When IrGe4 (No. 68) is calculated with DFT-PBEsol, the N(E) within ~0.2 eV of EF is 0.325 states/eV per atom.
When the Cs2AuCdO(010) surface (No. 11) (film thickness 7.3 Å) is calculated with DFT-r2SCAN, the E_surf is 0.33 J m⁻².
When SbAs3 (No. 43) is calculated with r2SCAN+D3(BJ), the cell volume per atom is 23.6 Å³ per atom.
We ran LDA+SOC on a sheet of TeAsCl (P3m1) (1 layer) (remark: doubtful: it includes the strain energy of another functional's geometry) and found that its ΔEf is -0.34 eV/atom.
When ZrNb2CrC4 (No. 160) is calculated with DFT-HSE06, the magnetic moment per atom is 0.29 μ_B/atom.
When a neutral H interstitial in VCo8 (I4/mmm) (27-atom cell, V-rich) is calculated with DFT (LDA) (remark: doubtful: it includes the strain energy of another functional's geometry), the E_form is -0.58 eV.
We ran HSEsol+SOC on an ultrathin sheet of Hf2ZrS3Se3 (No. 157) (3 ML) and found that its electron effective mass m* is 0.42 m_0.
When the (110) surface of Mg2Pd4Sn3 (C2/m) (7.8 Å film) is calculated with HSE12, the work function Φ is 3.91 eV.
When MgCd2O3 (Cmc21) is calculated with vdW-DF3-opt2, the calculated energy gap is 0.79 eV.
We ran DFT-PBEsol on CoPt3Ni3 (R3m) (remark: without LO-TO splitting) and found that its maximum zone-center phonon frequency (no LO-TO splitting) is 285 cm-1.
When Sr3YPt8 (Cm) is calculated with DFT-PBEsol, the N(E) within ~0.4 eV of EF is 0.601 states/eV per atom.
When the LaSn(001) surface (No. 63) (film thickness 13.2 Å) is calculated with DFT-r2SCAN, the E_surf is 0.80 J m⁻².
When a Sb atom occupying an Al lattice site in rhombohedral BiAlO3 (No. 161) (1-in-8 replacement) is calculated with PET-OMat-S (machine-learned potential), the energy of substitution is 6.58 eV.
We ran DFT-r2SCAN on Sc12FeAl3 (No. 123) and found that its a is 4.435 angstrom and its lattice parameter c is 17.58 angstrom.
When a Bi atom occupying an As lattice site in Sc4AsSb3 (No. 65) (1-in-4 replacement) is calculated with r2SCAN+SOC (remark: doubtful: it includes the strain energy of another functional's geometry), the energy of substitution is 1.40 eV.
We ran DFT-PBEsol on a neutral Rh-site vacancy (next to 6 Ga, 6 Rh and 2 Sc) in ScRh6Ga5 (No. 12) (supercell size: 36 atoms) and found that its N(E) within ~0.4 eV of EF is 0.331 states/eV per atom.